Computed values

| formula | space group | system | method | remark | result |
|---|---|---|---|---|---|
| sandwich of non-crystalline SiO2 between tungsten (110) slabs enriched in oxygen by 1.8 atoms per nm² | - | O atom (bonded to 2 Si at 1.60 to 1.61 Å with an angle of 146°; 5.0 Å into the amorphous SiO2 from the electrode's outer plane) in a stack | PBEsol ΔSCF on r²SCAN geometries | atoms' shifts narrowly missed their lab check; one small model of the interface; the stack has a lower, rebuilt form; the shift's zero is unsure by a few tenths of an eV | core-level O 1s binding-energy shift (relative to the mean line 3 to 5.5 Å from the metal in the amorphous SiO2) 0.27 eV; initial-state part of the O 1s shift (relative to the mean line 3 to 5.5 Å from the metal in the amorphous SiO2) 0.01 eV; final-state (screening) part of the O 1s shift (relative to the mean line 3 to 5.5 Å from the metal in the amorphous SiO2) 0.26 eV |
| N,N'-dimethylacetamidine adsorbed on α-cristobalite SiO2(101) with 4.9 single silanols per nm² | - | molecularly adsorbed at 0.61 per nm² | rev-vdW-DF2//r²SCAN+rVV10 | the same calculation in r2SCAN+rVV10 missed its lab check; at best metastable, as a reacted form is lower in r2SCAN+rVV10 | adsorption energy (negative if bound) -1.19 eV |
| cubic diamond (C) | - | B at an interstitial site (B_i), charge-neutral, 1 unpaired spin | GGA-PBEsol | from a small supercell, whose images affect the defect strongly | on-site force constant of B (softest direction) 26.9 eV/Å²; on-site force constant of B (intermediate direction) 33.9 eV/Å²; on-site force constant of B (stiffest direction) 40.7 eV/Å² |
| clean (100)-oriented TiN surface | - | MoCl5 adsorbed on a full inhibitor layer of pyrrole (bound by pyrrole → C4H4N* + ½ H2; 3.9 per nm²), less one molecule per cell,, supercell area of 1.78 nm² | transition-state theory on rev-vdW-DF2//r²SCAN+rVV10 | not checked against measurements; with estimated vibrations | Arrhenius activation energy of molecular desorption (400 °C) 2.01 eV; log10 of the rate constant of molecular desorption in s⁻¹ (250 °C) -0.2; log10 of the rate constant of molecular desorption in s⁻¹ (400 °C) 4.2; log10 of the rate constant of molecular desorption in s⁻¹ (550 °C) 6.9 |
| excess Ru atom in non-crystalline W2C | - | inserted into the largest voids, then relaxed, average over sites | r²SCAN | a learned potential made the glass | Bader charge of Ru (at the easiest hop's saddle) -0.16 e; Bader volume of Ru (at the easiest hop's saddle) 14.9 Å³; magnetic moment of Ru (at the easiest hop's saddle) 0.0 μB; distance from Ru to its nearest atom (at the easiest hop's saddle) 2.04 Å |
| amorphous InGaZnO4 | - | In atom (bonded to 5 O; 2.33 Å from the defect) at an O vacancy (charge +2; the missing O was bonded to 2 In, 1 Ga and 1 Zn; nearest metals In at 2.3 Å, In at 2.3 Å, Zn at 2.5 Å, Ga at 2.9 Å and Ga at 3.2 Å) | LAK on r²SCAN geometries | such values missed their lab check, which had only other elements; a learned potential made the glass | quadrupole coupling C_Q of ¹¹⁵In 91 MHz |
| the aqueous cleavage of the Si-H bond of SiH(SiH3)2-H (a cluster model of silicon) by HF with H3O⁺ | - | 3 further explicit waters, etchant at 1 mol/L, its parts already together, direct path with no adduct | ωB97M-V/C-PCM//B3LYP-D4 | this method missed its lab check | Gibbs energy of the reactant complex relative to the separated reactants (25 °C) 40.3 kJ/mol; Gibbs energy of the transition state relative to the separated reactants (Si-F forms, Si-H breaks and 3 H transfers, 25 °C) 112.0 kJ/mol; Gibbs energy of the product complex relative to the separated reactants (25 °C) -28.3 kJ/mol |
| ordered Hf0.5Zr0.5O2 | Pc | C-for-O substitution adjacent to a vacant O site (C_O–Va_O), ordered phase of the alloy, minimum-energy defect configuration at each q | r²SCAN | its two charges lie on unlike sites or axes; not checked against measurements | transition level above valence band (0/-2) 3.62 eV; pressure coefficient of the transition level's height above the valence band (0/-2) 6 meV/GPa; pressure coefficient of the transition level's depth below the conduction band (0/-2) 7 meV/GPa |
| pristine Ru(0001) surface | - | reaction TiCl4 → TiCl3* + Cl* (dissociative adsorption), surface supercell of 1.01 nm² | r²SCAN+rVV10 | other bonds change too; the saddle covers only a later part of the step | Ti-Cl distance at the transition state (a bond that the reaction breaks) 3.30 Å; lower bound on the transition state's imaginary frequency 74 cm-1 |
| gas-phase dissociative ionization e⁻ + nOctSH → CH3CH2CH2CH2CH2CH2CH2⁺ (rearranged) + CH2SH + 2 e⁻ | - | parent molecule: 1-octanethiol | ωB97M-V//ωB97X-D3(BJ) | not checked against measurements | thermochemical threshold energy at 0 K 10.26 eV |
| [B(C6H6O7)(OH)(H2O)] dissolved in water | - | tetrahedral, singlet, ligand bound by 1 alcohol O and 1 carboxyl O, protonated at carboxyl O ×2; ligand, in any protonation state: citrate | ωB97M-V/SMD//B3LYP-D4 with no outer waters | - | Wiberg bond order from B to the ligand's alcohol O 0.77; Wiberg bond order from B to the ligand's carboxyl O 0.70; Wiberg bond order from B to hydroxide 0.94; Wiberg bond order from B to water 0.55 |
| gas-phase reaction Al(CH3CH(CH2)CH3)2(dmap) → AlH(CH3CH(CH2)CH3)(dmap) + CH3C(CH2)CH3 | - | dmap: 1-dimethylamino-2-propoxide | transition-state theory on ωB97M(2)//PBE0-D3(BJ) with Lindemann falloff | the same calculation in ωB97M-V missed its lab check on main-group rates | log10 of the rate constant in s⁻¹ (300 °C, in 100 Pa of N2) -3.3 |